Calculated properties

bare W(110) slab, reaction [C4H9S]* + SiH2(NEt2)2 → NEt2* + [C4H9S]SiH2(NEt2) (SiH2(NEt2)2 = bis(diethylamino)silane) at a full inhibitor layer of butanethiol (bound by BuSH → C4H9S* + ½ H2; 6.1 per nm²), supercell area 1.48 nm², p_gas = 10 Pa; transition-state theory on r2SCAN+rVV10 (remark: not checked against measurements; from a constrained structure, not a true saddle; with estimated vibrations); log10 of the attempt frequency for reaction from the adsorbed state in s⁻¹ at 250 °C 11.5; log10 of the first-order rate constant for reaction of the adsorbed species, in s⁻¹, at 250 °C -77.4
clean TiN (100) facet, reaction [C5H7N2]* + Ru(tmm)(CO)3 → [C5H7N2]Ru(tmm)(CO)2* + CO (Ru(tmm)(CO)3 = tricarbonyl(trimethylenemethane)ruthenium) at a full inhibitor layer of 1,3-dimethylimidazol-2-ylidene (bound by IMe → C5H7N2* + ½ H2; 3.4 per nm²), supercell area 1.78 nm², p_gas = 10 Pa; transition-state theory on r2SCAN+rVV10 (remark: not checked against measurements; from a constrained structure, not a true saddle; its electronic state is in doubt; with estimated vibrations); log10 of the attempt frequency for reaction from the adsorbed state in s⁻¹ at 250 °C 11.3; log10 of the first-order rate constant for reaction of the adsorbed species, in s⁻¹, at 250 °C -27.1